When the band of the symmetric N-H stretch of hydrogen-bonded NH2 bonded to Si (one mode per cell) at the reacting site before the step N-MoF5* + N2H4 → N-MoF4(NHNH2)* + HF (earlier: MoF6 binds at N-H and loses F as HF; one surface proton had also moved) on β-Si3N4(0001) covered with NH2 (6.0 nm⁻²) and NH (6.0 nm⁻²) (slab model with a cell area of 1.5 nm²) is calculated with rev-vdW-DF2 (remark: such values missed their lab check in r2SCAN+rVV10), the harmonic vibrational wavenumber ν̃ is 3382 cm^-1. We ran HSE06 at r2SCAN's lattice on interstitial hydrogen neighboring substitutional magnesium on the gallium site in wurtzite GaN [P63mc, #186] (charge 0, Cs symmetry, local vibrational mode: the 3rd highest of 4, a bend or wag of H across its bond to N) and found that its ω_harm is 1001 cm^-1. We ran r2SCAN meta-GGA on interstitial oxygen in diamond-cubic Ge [Fd-3m, #227] (at the measured lattice, charge 0, C1 but nearly C2 symmetry, local vibrational mode: the highest of 2, an asymmetric Ge-O-Ge stretch) and found that its ω_harm is 852 cm^-1, its vibrational wavenumber in the harmonic approximation using a cell with 64 sites and a single k point is 847 cm^-1 and its ω_harm (¹⁶O→¹⁸O at defect O) is 807 cm^-1. We ran rev-vdW-DF2 on the band of the C-C stretch of CH3 bonded to C (mixed with the wag of CH2 bonded to C and Si; one mode per cell) at the reacting site after the step O-H* + Si(nPr)(OMe)3 → O-Si(nPr)(OMe)2* + MeOH on a-SiO2 (4.1 OH/nm²) (slab model with a cell area of 1.5 nm²) (remark: such values missed their lab check in r2SCAN+rVV10; one small patch, and a learned potential made the glass; the product may have lower forms) and found that its harmonic vibrational wavenumber ν̃ is 1023 cm^-1. When the band of the C-H stretch of CH bonded to two C (5 modes per cell) at the reacting site after the step OH* + aniline → NHPh* + H2O on hydroxylated m-HfO2(-111) surface (OH coverage: 2.3 nm⁻² terminal, 2.3 nm⁻² bridging) (slab model with a cell area of 1.3 nm²) is calculated with DFT (PBEsol) (remark: such values missed their lab check in r2SCAN+rVV10; the product may have lower forms), the ω_harm (intensity-weighted mean) is 3069 cm^-1. We ran RPBE at r2SCAN's lattice on interstitial oxygen neighboring interstitial nitrogen in diamond cubic Si [Fd-3m, #227] (charge -1, Cs symmetry, local vibrational mode: the 2nd highest of 5) and found that its vibrational wavenumber in the harmonic approximation using a cell with 64 sites and a single k point is 943 cm^-1. When gaseous CClBr2 (name: dibromochloromethyl radical) is calculated with ωB97X-D3(BJ), the harmonic frequency ω_1 (of 6 modes, lowest first) is 178 cm^-1, the harmonic frequency ω_2 (of 6 modes, lowest first) is 215 cm^-1, the harmonic frequency ω_3 (of 6 modes, lowest first) is 247 cm^-1, the harmonic frequency ω_4 (of 6 modes, lowest first) is 384 cm^-1, the harmonic frequency ω_5 (of 6 modes, lowest first) is 849 cm^-1 and the harmonic frequency ω_6 (of 6 modes, lowest first) is 922 cm^-1. When gaseous ZnBr2⁺ (doublet, cation of: zinc dibromide) is calculated with ωB97X-D3(BJ), the harmonic frequency ω_1 (of 4 modes, lowest first) is 52 cm^-1, the harmonic frequency ω_2 (of 4 modes, lowest first) is 57 cm^-1, the harmonic frequency ω_3 (of 4 modes, lowest first) is 166 cm^-1 and the harmonic frequency ω_4 (of 4 modes, lowest first) is 389 cm^-1. We ran HSE06 at r2SCAN's lattice on interstitial boron in 4H-SiC (4H polytype, charge +1, C3v symmetry, local vibrational mode: the 2nd highest of 2, mostly of atoms other than the defect's B, in a phonon gap) (remark: its lab check passed, but had no case like this) and found that its ω_harm is 665 cm^-1. When gaseous OsBr2⁺ (sextet, cation of: osmium dibromide) is calculated with ωB97X-D3(BJ), the harmonic frequency ω_1 (of 3 modes, lowest first) is 48 cm^-1, the harmonic frequency ω_2 (of 3 modes, lowest first) is 288 cm^-1 and the harmonic frequency ω_3 (of 3 modes, lowest first) is 341 cm^-1. We ran DFT (PBEsol) on the band of the Si-H stretch of SiH bonded to two Ge and Si (one mode per cell) at the reacting site after the step Si2H6(g) → Si2H5* + H* (at the two atoms of one dimer (bare Si and bare Si)) on clean Si0.25Ge0.75(001)-2×1 (slab model with a cell area of 2.5 nm²) (remark: the product may have lower forms) and found that its harmonic vibrational wavenumber ν̃ is 2084 cm^-1. When the band of the C-C stretch of CH bonded to two C (the higher in wavenumber of 2 such; one mode per cell) at the reacting site after the step O-H* + Hf(MeCp)2Me(OMe) → O-Hf(MeCp)2(OMe)* + CH4 on hydroxylated alpha-Al2O3 (0001) carrying 15.3 × 10¹⁴ bridging OH/cm² (slab model with a cell area of 1.4 nm²) is calculated with DFT (PBEsol) (remark: such values missed their lab check in r2SCAN+rVV10; the product may have lower forms), the harmonic vibrational wavenumber ν̃ is 1514 cm^-1. We ran ωB97X-D3(BJ) on gaseous CClI⁺ (doublet, cation of: chloroiodomethylene) and found that its harmonic frequency ω_1 (of 3 modes, lowest first) is 240 cm^-1, its harmonic frequency ω_2 (of 3 modes, lowest first) is 557 cm^-1 and its harmonic frequency ω_3 (of 3 modes, lowest first) is 1162 cm^-1. We ran HSE06 at r2SCAN's lattice on Hf on Ga's site next to interstitial H in beta-Ga2O3 [C2/m] (charge 0, at a 6-fold site of Ga, Cs symmetry, local vibrational mode: the 2nd highest of 3) and found that its vibrational wavenumber in the harmonic approximation using a cell with 80 sites and a single k point is 1276 cm^-1. When gaseous TaOBr2⁻ (singlet, anion of: dibromooxotantalum) is calculated with ωB97X-D3(BJ), the harmonic frequency ω_1 (of 6 modes, lowest first) is 56 cm^-1, the harmonic frequency ω_2 (of 6 modes, lowest first) is 83 cm^-1, the harmonic frequency ω_3 (of 6 modes, lowest first) is 180 cm^-1, the harmonic frequency ω_4 (of 6 modes, lowest first) is 205 cm^-1, the harmonic frequency ω_5 (of 6 modes, lowest first) is 274 cm^-1 and the harmonic frequency ω_6 (of 6 modes, lowest first) is 987 cm^-1. We ran r2SCAN+rVV10 on the band of the antisymmetric Ir-O stretch of O bonded to three Ir (8 modes per cell) on Ir(111), with a quarter layer of O in fcc hollows (2×2) (1.0 nm² cell) (remark: such values missed their lab check in r2SCAN+rVV10) and found that its ω_harm (intensity-weighted mean) is 412 cm^-1. We ran r2SCAN meta-GGA on interstitial hydrogen neighboring substitutional niobium on the zirconium site in monoclinic ZrO2 [P21/c, #14] (charge -1, C1 symmetry, local vibrational mode: the highest of 3, mainly a stretch of Nb-H) and found that its ω_harm is 1732 cm^-1 and its harmonic frequency with the defect's H replaced by D is 1235 cm^-1. We ran ωB97X-D3(BJ) on gaseous [(CuF)2]⁻ (doublet, anion of: copper monofluoride dimer) and found that its harmonic frequency ω_1 (of 6 modes, lowest first) is 57 cm^-1, its harmonic frequency ω_2 (of 6 modes, lowest first) is 138 cm^-1, its harmonic frequency ω_3 (of 6 modes, lowest first) is 159 cm^-1, its harmonic frequency ω_4 (of 6 modes, lowest first) is 316 cm^-1, its harmonic frequency ω_5 (of 6 modes, lowest first) is 422 cm^-1 and its harmonic frequency ω_6 (of 6 modes, lowest first) is 572 cm^-1. When substitutional sulfur on the phosphorus site neighboring substitutional carbon on the phosphorus site in cubic InP [F-43m, #216] (charge 0, Cs symmetry, local vibrational mode: the highest of 3, mainly a stretch of In-C) is calculated with RPBE at r2SCAN's lattice, the vibrational wavenumber in the harmonic approximation using a cell with 64 sites and a single k point is 542 cm^-1. When the band of the antisymmetric C-H stretch of CH3 bonded to O (2 modes per cell) at the reacting site before the step OMe* + H* → MeOH (earlier: MeOH dissociates at a bond to H) on bare Ru(0001) (1.0 nm² cell) is calculated with rev-vdW-DF2 (remark: such values missed their lab check in r2SCAN+rVV10), the ω_harm (intensity-weighted mean) is 3011 cm^-1. We ran ωB97X-D3(BJ) on gaseous BOI⁺ (doublet, cation of: iodooxoboron) and found that its harmonic frequency ω_1 (of 4 modes, lowest first) is 238 cm^-1, its harmonic frequency ω_2 (of 4 modes, lowest first) is 282 cm^-1, its harmonic frequency ω_3 (of 4 modes, lowest first) is 424 cm^-1 and its harmonic frequency ω_4 (of 4 modes, lowest first) is 1918 cm^-1. We ran HSE06 at r2SCAN's lattice on interstitial hydrogen neighboring a missing oxygen atom in periclase (MgO) (charge +1, Oh symmetry, local vibrational mode: the only one, 3-fold degenerate) (remark: the H fills the vacancy) and found that its ω_harm is 1004 cm^-1. When interstitial hydrogen neighboring substitutional aluminum on the yttrium site in cubic Y2O3 (charge +1, C1 symmetry, local vibrational mode: the 6th highest of 6, mainly a stretch of O-Al) is calculated with r2SCAN meta-GGA (remark: its lab check passed, but had no case like this; the structure may be metastable in r2SCAN; may lie within the host's longitudinal optical band), the ω_harm is 632 cm^-1. When gaseous CoO2 (name: cobalt dioxide) is calculated with ωB97X-D3(BJ) (remark: a ground state's spin is unsure), the harmonic frequency ω_1 (of 4 modes, lowest first) is 95 cm^-1, the harmonic frequency ω_2 (of 4 modes, lowest first) is 118 cm^-1, the harmonic frequency ω_3 (of 4 modes, lowest first) is 611 cm^-1 and the harmonic frequency ω_4 (of 4 modes, lowest first) is 809 cm^-1.